With SCAN, we obtain for Cr (Im3̄m, no. 229) a DOS within ~0.4 eV of E_F of 0.643 states/eV per atom.
With HSE, we obtain for Sr₂Fe₂Bi₂N (C2/m, no. 12) (remark: not the ground state; doubtful: the cells may be in different spin or electronic states, so their differences needn't come from the stated change) a DOS within ~0.4 eV of E_F of 0.285 states/eV per atom.
With LDA, we obtain for ordered Ba₀.₅Sr₀.₅AuP (I4̄m2, no. 119) ((1,1) superlattice) a DOS within ~0.4 eV of E_F of 0.301 states/eV per atom.
Calculations on TiMnCo₄Sn₂ (P4/mmm, no. 123) ((1,1) superlattice) with LDA yield a DOS within ~0.4 eV of E_F of 0.722 states/eV per atom, a spin polarisation near the Fermi level of -3.96 % and a maximum local spin moment of 3.304 μ_B.
With r²SCAN, we obtain for K2Ga2O2TeS (Pmm2) (1 + 1 superlattice) (remark: doubtful: the k-mesh, or the interpolation on it, may be too coarse) a DOS within ~0.4 eV of E_F of 0.144 states/eV per atom.
Calculations on ordered Ta₀.₅Nb₀.₅B₂ (P6/mmm, no. 191) ((1,1) superlattice) with r2SCAN+SOC yield a DOS within ~0.4 eV of E_F of 0.317 states/eV per atom.
Calculations on NbNiGe (Pnma, no. 62) with MS-PBEl yield a DOS within ~0.4 eV of E_F of 0.599 states/eV per atom.
With GGA-PBEsol, we obtain for TiNbMoRu₄Ag (P4/mmm, no. 123) ((1,1) superlattice) a DOS within ~0.4 eV of E_F of 0.596 states/eV per atom.
With HSE, we obtain for HfW₂N (P4/nmm, no. 129) a DOS within ~0.4 eV of E_F of 0.377 states/eV per atom.
With LDA, we obtain for ordered Ba₀.₅Sr₀.₅CaAg (Amm2, no. 38) ((1,1) superlattice) a DOS within ~0.4 eV of E_F of 0.876 states/eV per atom.
Calculations on TaCoNiAl (P3m1) (3 + 3 superlattice) with r²SCAN yield a DOS within ~0.4 eV of E_F of 0.376 states/eV per atom, a spin polarisation near the Fermi level of 1.64 %, a G_H of 93.82 GPa, an E_VRH of 244.5 GPa, a maximum local spin moment of 1.318 μ_B and a Voigt-Reuss-Hill Poisson ratio ν_VRH of 0.303.
With GGA-PBEsol, we obtain for ordered Hf₀.₅Zr₀.₅Te₀.₅Se₀.₅ (Pm, no. 6) ((1,1) superlattice) a DOS within ~0.4 eV of E_F of 0.397 states/eV per atom.